According to r2SCAN+SOC, an arsenic dopant on a sulfur site (site 7 of 7) in Mo₂W₂S₇Te (P1) (1 in every 14 substituted) (remark: doubtful: it includes the strain energy of another functional's geometry) has a substitution energy E_sub of 1.96 eV.
At the DFT (PBEsol) level, Pb substituting for Bi (4-fold site) in Pt2Bi3 (P63/mmc) (4.17% Pb) shows an average DOS within approximately ±0.4 eV of the Fermi level of 0.500 states/eV per atom.